DFT results

Ta2NbSi9C12 (P31m, #157) by SevenNet-l3i5 (machine-learned potential) → bulk elastic modulus 192 GPa